Calculated properties

Compound & Symmetry & Case & experiment & Method & Remark & Result \\
\hline
trigonal Ge$_{7}$Sn & P3m1, No. 156 & - & - & DFT-LDA & - & lowest zone-center optical phonon frequency (negative if imaginary) 40.32 cm-1 \\
cubic Sc$_{3}$La & Fm$\bar{3}$m, No. 225 & - & - & vdW-DF-cx & - & C$_{44}$ 47.09 GPa; Poisson's ratio (Voigt–Reuss–Hill average) 0.332 \\
hexagonal In$_{2}$GaAlO$_{6}$ & P$\bar{6}$m2, No. 187 & -1.5% biaxial strain parallel to (0001) & - & DFT (PBEsol) & - & electron effective mass m* 0.24 mₑ \\
tetragonal Li$_{4}$Fe$_{4}$As$_{3}$Bi & P4mm, No. 99 & ε_[001] = -2.4%, uniaxial & - & DFT (PBE) & - & N(E) within ~0.4 eV of E$_{F}$ 0.638 states/eV per atom; degree of spin polarisation around E$_{F}$ -30.96 %; highest spin moment of any atom 0.388 μ_B \\
trigonal Hf$_{2}$ZrSSe$_{5}$ & P3m1, No. 156 & +1.6% (0001) biaxial strain, out-of-plane dimension fixed & - & DFT-LDA & - & elastic strain energy 5.234 meV atom⁻¹; average in-plane stress (tensile positive) 2.290 GPa \\
monoclinic GeSiO$_{4}$ & C2, No. 5 & ε_[001] = +1.5%, uniaxial & - & DFT (r2SCAN) & - & unit-cell parameter a 12.56 Å; unit-cell parameter b 5.054 Å; lattice constant c 8.643 Å; crystal density 2.731 g/cc; average nearest-neighbour interatomic distance 1.656 Å; minimum distance from Si to its nearest neighbors 1.612 Å \\
alpha-Ti & - & - & - & GFN1-xTB (tight binding) & without LO-TO splitting & highest Γ-point phonon frequency 307 cm-1 \\
LiNbO3-type LiTaO$_{3}$ & - & ε_[11$\bar{2}$0] = +1%, uniaxial & unstrained LiTaO3 (R3c): band gap = 4.7 eV & DFT (PBEsol) & - & calculated band gap 3.66 eV \\
SnGe3 & R3m & -0.5% uniaxial strain along [11-20] & - & GFN1-xTB (tight binding) & - & atomic volume 26.1 Å3/atom \\
orthorhombic Ti$_{3}$NiSi$_{4}$ & Pmc2$_{1}$, No. 26 & -0.5% biaxial strain parallel to (001) & - & PET-MAD-S 1.6 (machine-learned potential) & - & atomic volume 14.1 Å3/atom \\
InGaAlP3 & Imm2 & - & - & PBEsol+D3(BJ) & - & calculated band gap 1.43 eV \\
SnSi4C5 & P3m1 & +3% uniaxial strain along [1-100], other dimensions held & - & HSE06@PBE & - & calculated band gap 1.78 eV \\
Bi2RuFeO6 & C2/m & - & - & DFT (PBEsol) & - & atomic volume 12.2 Å3/atom \\
RuNiAl2 & P4/mmm & -0.8% uniaxial strain along [001] & - & DFT (PBE) & - & unit-cell parameter a 3.010 Å; lattice constant c 5.675 Å; crystal density 6.903 g/cc; average nearest-neighbour interatomic distance 2.558 Å; minimum distance from Ru to its nearest neighbors 2.558 Å; longest center-to-vertex distance in the Ru coordination polyhedron 3.010 Å \\
trigonal W$_{2}$Mo$_{2}$SeTe$_{7}$ & P3m1, No. 156 & - & - & DFT-LDA & - & calculated min. direct gap 0.778 eV \\
monoclinic HfNbV$_{2}$O$_{8}$ & C2/m, No. 12 & spin-unpolarized & - & DFT (PBEsol) & doubtful & N(E) within ~0.4 eV of E$_{F}$ 0.829 states/eV per atom \\
cubic CuPdNiSn & F$\bar{4}$3m, No. 216 & - & - & PET-OMat-S (machine-learned potential) & without LO-TO splitting & highest Γ-point phonon frequency 191 cm-1 \\
hexagonal InAlSe$_{3}$ & P6$_{3}$/mmc, No. 194 & same cell size and shape as InAlS$_{3}$ & - & DFT (PBEsol) & - & C$_{11}$ 143.7 GPa; C$_{12}$ 153.2 GPa; C$_{13}$ 89.39 GPa; C$_{33}$ 240.9 GPa; C$_{44}$ 39.57 GPa \\
hexagonal MoSeTe & P$\bar{6}$m2, No. 187 & -2.25% biaxial strain parallel to (0001) & - & HSE06@PBE & - & calculated band gap 0.75 eV \\
hexagonal K$_{5}$LiSe$_{3}$ & P$\bar{6}$2m, No. 189 & - & - & DFT (PBEsol) & - & lowest zone-center optical phonon frequency (negative if imaginary) 30.74 cm-1 \\
Ga$_{4}$N$_{3}$Cl$_{3}$ & - & ultrathin sheet, ε$_{xx}$ = +2%, other strain components zero, x ∥ shortest lattice vector & - & DFT-LDA & - & calculated band gap 2.16 eV \\
tetragonal Ba$_{2}$TaRuO$_{6}$ & P4/mmm, No. 123 & uniaxial strain ∥ [100]: -3%, transverse dimensions constant & - & DFT (r2SCAN) & - & N(E) within ~0.2 eV of E$_{F}$ 0.186 states/eV per atom; degree of spin polarisation around E$_{F}$ -76.65 %; highest spin moment of any atom 0.808 μ_B; elastic strain energy 14.83 meV atom⁻¹; applied uniaxial stress (σ > 0 for tension) -11.78 GPa \\
hexagonal ZnSiN$_{2}$ & P$\bar{6}$m2, No. 187 & - & - & DFT (PBE) & - & N(E) within ~0.2 eV of E$_{F}$ 0.273 states/eV per atom; Fermi-surface average of v$_{F}$ 5.152 10⁵ m/s \\
Ga$_{2}$TeSe & - & ultrathin sheet, +2% in-plane uniaxial strain perpendicular to the shortest lattice vector, other dimensions fixed & - & DFT (PBEsol) & doubtful & valence band maximum below the vacuum level 5.50 eV \\
Ag3Cu3Sn2 & Pm & +2% uniaxial strain along [001] & - & DFT (PBEsol) & - & N(E) within ~0.2 eV of E$_{F}$ 0.253 states/eV per atom; elastic strain energy 0.775 meV atom⁻¹; applied uniaxial stress (σ > 0 for tension) 0.882 GPa \\
rhombohedral Sc$_{5}$AlN$_{6}$ & R3, No. 146 & - & - & DFT (PBEsol) & doubtful & electron effective mass m* 0.42 mₑ \\
Ba3Ti2PbO9 & Amm2 & - & - & DFT (PBE) & - & ΔE$_{f}$ -2.63 eV atom⁻¹ \\
orthorhombic HfZrSi$_{2}$O$_{8}$ & Pmm2, No. 25 & - & - & DFT-LDA & - & harmonic average of the effective mass of holes over crystal directions 2.801 mₑ \\
trigonal SnGe & P$\bar{3}$m1, No. 164 & - & - & SCAN & - & N(E) within ~0.2 eV of E$_{F}$ 0.034 states/eV per atom \\
hexagonal WSeTe & P$\bar{6}$m2, No. 187 & - & - & vdW-DF & - & atomic volume 26.1 Å3/atom \\
A-type La$_{2}$O$_{3}$ & - & -1.5% biaxial strain parallel to (0001) & - & DFT (PBEsol) & - & elastic strain energy 5.677 meV atom⁻¹; average in-plane stress (tensile positive) -3.762 GPa \\
MnFeNi6 & P4/mmm & -3.6% biaxial strain in the (001) plane, other dimensions held & - & DFT (PBEsol) & - & net magnetization 1.15 μB per atom \\